Q: What does LAK on r2SCAN geometries give for an O atom (neighbours Ga at 1.81 Å (which has 4 O), In at 2.18 Å (7 O), In at 2.21 Å (6 O), In at 2.63 Å (5 O); 2.59 Å from the defect) at interstitial H (charge -1; as H on metal; nearest metals In at 1.9 Å, In at 2.0 Å, Ga at 2.8 Å, Ga at 3.0 Å and In at 3.1 Å) in amorphous In-Ga-Zn oxide (In:Ga:Zn = 10:1:1) (remark: such values missed their lab check; a learned potential made the glass; usually not the lowest form at this charge)?
A: The quadrupole coupling C_Q of ¹⁷O is 3.30 MHz and the field-gradient asymmetry η is 0.45.

Task: estimate the r2SCAN meta-GGA result for tetragonal (P42/nmc) HfO2 with Sr on 3.12% of the cation sites and compensating vacancies on 1.56% of the O sites (stress-free, one quasi-random Hf31SrO63 cell) (remark: not checked against measurements; the tetragonal cell is distorted, and is tetragonal only on average).
Answer: shortest edge of the pseudocubic cell 5.094 Å, middle edge of the pseudocubic cell 5.099 Å and longest edge of the pseudocubic cell 5.191 Å

Q: What does HSE06 (partly with r2SCAN force constants) + T-matrix and Boltzmann transport give for N(Ge) in zincblende Ge0.5Si0.5 in F-43m, cubic (ordered model, neutral, 1 unpaired electron, N relaxed off the site, 1e20 defects/cm³) (remark: the same calculation in r2SCAN missed its lab check; leaves out scattering by the defect's spin or reorientation; from a small supercell, whose images affect the defect strongly; the real, disordered material conducts heat much less well)?
A: The lattice thermal conductivity at 300 K (free paths limited by boundaries to 20 nm) is 7.26 W/(m K), the lattice thermal conductivity at 300 K (free paths limited by boundaries to 100 nm) is 14.0 W/(m K) and the lattice thermal conductivity at 300 K (free paths limited by boundaries to 1000 nm) is 25.7 W/(m K).

Q: What does HSE06 on r2SCAN geometries give for an In atom (with a share of the trapped electrons; neighbours O at 2.19, 2.20, 2.23, 2.24 and 2.28 Å; nearest metal Ga at 2.95 Å; 1.85 Å from the defect) at an O vacancy (charge 0; the missing O was bonded to 3 In and 1 Ga; nearest metals Ga at 1.4 Å, In at 1.9 Å, In at 2.2 Å, In at 2.6 Å and Ga at 3.4 Å) in am-InGaZnO4 (remark: such values missed their lab check, which had only other elements; a learned potential made the glass; the sign means little, as η is near 1)?
A: The quadrupole coupling C_Q of ¹¹⁵In is 78 MHz and the field-gradient asymmetry η is 0.85.

Task: estimate the r2SCAN on HSE06 geometries result for the (As(Si)–Pt(Si)) defect complex in diamond cubic silicon (charge 0, spin 1/2, about Cs symmetry, nucleus: Si with 4 Si at 2.35 to 2.36 Å, 3.85 Å from the atom with the most spin, mean of 2 alike) (remark: the isotropic part lacks core polarization).
Answer: isotropic ²⁹Si hyperfine coupling a -31.6 MHz and axial ²⁹Si hyperfine coupling b (A∥ = a + 2b) -3.52 MHz

Task: estimate the r2SCAN+rVV10 result for GaN (wurtzite), Ca content 25% and Ta content 12.5% of cation sites (stress-free, one quasi-random Ga30Ca12Ta6N48 cell) (remark: not checked against measurements).
Answer: static permittivity perpendicular to c (at fixed strain) 12.16 and static permittivity along c (at fixed strain) 14.35

Task: estimate the r2SCAN + T-matrix and Boltzmann transport result for Mo(Ga) in zincblende gallium phosphide (charge -1, no free-carrier scattering, 1e20 defects/cm³) (remark: this method missed its lab check on dopants that give free carriers; the defect's scattering is probably a little low).
Answer: lattice thermal conductivity at 300 K (free paths limited by boundaries to 20 nm) 7.43 W/(m K), lattice thermal conductivity at 300 K (free paths limited by boundaries to 100 nm) 19.0 W/(m K) and lattice thermal conductivity at 300 K (free paths limited by boundaries to 1000 nm) 46.4 W/(m K)

Q: What does rev-vdW-DF2 give for N in place of one Ir atom in the top plane of the Ir(100) surface (N relaxes off the site) (remark: the real surface reconstructs, unlike this one)?
A: The height of N above the clean surface's top atoms is 0.79 Å, the displacement of N from the lattice site is 2.25 Å, the distance from N to the nearest Ir is 1.98 Å, the Bader charge of N is -0.73 e and the largest displacement of a host atom is 0.13 Å.

Task: estimate the r2SCAN meta-GGA result for a single Na impurity atom in glassy SiOₓ with x = 1.5 (charge +1, mean over cells) (remark: not checked against measurements; the glass is a bond-switching model).
Answer: barrier to migrate 10 Å from its lowest site 0.43 eV

Q: What does ωB97M-V//r2SCAN+rVV10 give for the reaction O-H* + AlMe3 → O-AlMe2* + CH4 (AlMe3 = trimethylaluminium) at a full inhibitor layer of (dimethylamino)trimethylsilane (bound by SiMe3(NMe2) + H* → SiC3H9* + C2H7N; 2.8 per nm²), less one molecule per cell, on a-SiO2 (4.1 OH/nm²) (1.45 nm² cell) (remark: not checked against measurements; one patch of a glass that a learned potential made; the slab has a lower form)?
A: The transition-state energy (relative to the separated reactants) is -0.26 eV, the activation barrier (from the adsorbed state) is 0.71 eV, the shift of the transition-state energy by the inhibitor (inhibited less uninhibited surface, each at its best site) is 0.46 eV, the reaction energy (from the separated reactants to the adsorbed products) is -2.66 eV and the reaction energy (from the separated reactants to the separated products) is -2.45 eV.

Task: estimate the rev-vdW-DF2 result for the dissociation of adsorbed Cp into cyclo[CCHCHCHCH]* and H* on the Al/Co-terminated CoAl(110) surface (remark: not checked against measurements).
Answer: reaction energy (each species adsorbed separately) 0.20 eV

Q: What does r2SCAN with HSE06 band edges give for Fe(i) in zincblende gallium arsenide (remark: a lower state may be missing)?
A: The zero phonon line (hole capture at charge 0) is 1.03 eV, the relaxation energy (hole capture at charge 0) is 0.17 eV, the mean phonon energy (hole capture at charge 0) is 23 meV, the lower bound on the Huang Rhys factor (hole capture at charge 0) is 7.3, the classical barrier to nonradiative capture (hole capture at charge 0) is 1.06 eV and the emission width at 300 K (hole capture at charge 0) is 0.23 eV.